DFT results

At the HSE06 level, Ir_Si in zinc-blende SiC (net spin 0 μB at charge +1 and 1 μB at charge 0) (remark: such values missed their lab check) shows a relaxation energy (charge +1, from the geometry of charge 0) of 0.30 eV, a Huang Rhys factor (charge +1, from the geometry of charge 0) of 4.2, an effective phonon energy (charge +1, along the +1/0 configuration coordinate) of 61 meV, a relaxation energy (charge 0, from the geometry of charge +1) of 0.29 eV, a Huang Rhys factor (charge 0, from the geometry of charge +1) of 4.1 and an effective phonon energy (charge 0, along the +1/0 configuration coordinate) of 62 meV.

According to HSE06, the S_O–Zr_Si center in alpha-quartz SiO₂ (net spin 0 μB at charge +2 and 1 μB at charge +1, in a metastable form at charge +1) (remark: it has rearranged away from the named sites; a lower electronic state was found; such values missed their lab check) has a relaxation energy (charge +2, from the geometry of charge +1) of 2.79 eV and a relaxation energy (charge +1, from the geometry of charge +2) of 3.61 eV.

According to HSE06, N_O in theta-Al₂O₃ (on the O site with 3 Al neighbours at a mean 1.79 Å, net spin 1 μB at charge 0 and 0 μB at charge -1, in a metastable form at charge -1) (remark: such values missed their lab check) has a relaxation energy (charge 0, from the geometry of charge -1) of 1.29 eV, a Huang Rhys factor (charge 0, from the geometry of charge -1) of 18, an effective phonon energy (charge 0, along the 0/-1 configuration coordinate) of 65 meV, a relaxation energy (charge -1, from the geometry of charge 0) of 1.33 eV, a Huang Rhys factor (charge -1, from the geometry of charge 0) of 18 and an effective phonon energy (charge -1, along the 0/-1 configuration coordinate) of 68 meV.